Simulation summary

With GGA-PBEsol, we obtain for Ca3RhCu [Pmmn] a bulk modulus B of 35 GPa. Calculations on K3RbLi4Te4 [I4mm] with r²SCAN yield a bulk modulus B of 20 GPa. Calculations on orthorhombic BiSc4Te3 [Cmmm] with r²SCAN yield a bulk modulus B of 66 GPa. Calculations on tetragonal In4PAs2Sb [I-42m] with GGA-PBEsol yield a bulk modulus B of 54 GPa.